formula & symmetry & method & result \\
\hline
3R-WS$_{2}$ & - & r²SCAN+rVV10 & electron effective mass m* 0.59 m_e \\
C$_{7}$H$_{9}$N$_{3}$O$_{2}$ & P-1 & HSE & calculated bandgap energy 3.63 eV \\
PdPtS$_{2}$ & Pmmm & r²SCAN & main component V$_{zz}$ of the EFG tensor at S -3.11 ×10²¹ V/m²; EFG asymmetry parameter η at the S site 0.99; absolute value of the nuclear quadrupole coupling constant of sulfur 5.21 MHz; highest S NQR frequency 3.00 MHz \\
TiNb$_{2}$Pt & Ama2 & r²SCAN & G-modulus 99.9 GPa; tensile modulus 258 GPa; Poisson's ratio 0.29; density 10.6 g/cm³; modulus of hydrostatic compression 205 GPa; A^U 0.36 \\
V6SiP & Pm-3 & r²SCAN & unscreened plasma energy of the conduction electrons 3.11 eV; energy of the lowest plasmon mode 20.60 eV; solar absorptance of an opaque sample 38 %; fraction of daylight transmitted by a 10-nm-thick film 14 %; mean imaginary part of the interband dielectric function from 800 to 2500 nm 50 \\
Ta$_{2}$Nb$_{2}$Rh & I4/mmm & r²SCAN & density of states at the Fermi level with spin-orbit coupling 0.63 per eV per atom; cohesive energy E$_{c}$ including the spin-orbit interaction 6.85 eV per atom \\
La$_{3}$Cu$_{4}$As$_{4}$O$_{2}$ & I4/mmm & r²SCAN & real permittivity ε′ at 633 nm 20; imaginary part of the dielectric function at 633 nm 21 \\
Co$_{5}$Ir$_{3}$ & C2/c & r²SCAN & bulk modulus 257 GPa \\
AgIn$_{3}$Te$_{4}$ & P-4m2 & r²SCAN+rVV10 shifted to the HSE06 gap & n$_{∞}$ 3.03; ε$_{inf}$ 9.19; refractive index at 589 nm 2.95; static electronic birefringence 0.465; double refraction for 589 nm light 0.127; photon energy at which the direct absorption coefficient reaches 1 μm⁻¹ 1.13 eV \\
CaZn$_{6}$Ge$_{2}$ & P4/mmm & r²SCAN & absolute value of the nuclear quadrupole coupling constant of germanium 45.8 MHz; highest Ge NQR frequency 7.64 MHz \\
RbCr$_{3}$O$_{8}$ & C2/m & r²SCAN+U & main component V$_{zz}$ of the EFG tensor at Rb -4.66 ×10²¹ V/m²; EFG asymmetry parameter η at the Rb site 0.16; absolute value of the nuclear quadrupole coupling constant of rubidium 15.0 MHz; highest Rb NQR frequency 7.55 MHz \\
YHf3Ru4 & R-3m & r²SCAN & average net Bader charge per Y atom 1.54 e; average net Bader charge per Hf atom 1.55 e; average net Bader charge per Ru atom -1.55 e \\
γ-MnS & P6$_{3}$mc & r²SCAN & average net Bader charge per Mn atom 1.23 e; average net Bader charge per S atom -1.23 e \\
Cs$_{2}$Bi$_{2}$PuS$_{6}$ & C2/m & r²SCAN+rVV10 & mean Cs Bader volume 37.6 Å³; mean Bi Bader volume 22.1 Å³; mean Pu Bader volume 19.0 Å³; mean S Bader volume 32.3 Å³ \\
EuMn$_{2}$Sb$_{2}$ & P-3m1 & r²SCAN+rVV10 & stiffness coefficient c$_{11}$ 88.0 GPa; stiffness coefficient c$_{12}$ 29.3 GPa; stiffness coefficient c$_{13}$ 27.8 GPa; stiffness coefficient c$_{33}$ 78.4 GPa; stiffness coefficient c$_{44}$ 31.2 GPa; stiffness coefficient c$_{14}$ 10.6 GPa \\
Sc$_{4}$V$_{2}$Ge$_{3}$C$_{3}$ & C2/c & r²SCAN & total magnetic moment per atom 0.00 μ_B/atom \\